With DFT (r2SCAN), we obtain for MgCd₂O₃ (space group No. 9) a volume per atom of 14.6 Å³ per atom.

Calculations on Sc₄TiO₄Se₄ (space group No. 12) with DFT (r2SCAN) (remark: has imaginary modes; without LO-TO splitting) yield an ω_max(Γ) of 617 1/cm.